DFT results

When MgZnO2 (Pmc2₁) with 6.25% Ce substitution for Mg (1.3×10²¹ cm⁻³) (ordered alloy, periodically repeated neutral dopants, lattice constants fixed at the undoped r2SCAN values, no SOC) is calculated with TASK on r2SCAN geometries (remark: not checked against measurements), the mean energy of the minority-spin Ce f level in the conduction band (above the valence band edge) is 6.11 eV, the bottom of the minority-spin Ce f level in the conduction band (above the valence band edge) is 5.57 eV, the top of the minority-spin Ce f level in the conduction band (above the valence band edge) is 6.82 eV, the filling of the minority-spin Ce f level in the conduction band is 0.0 % and the share on Ce of the minority-spin Ce f level in the conduction band is 85 %.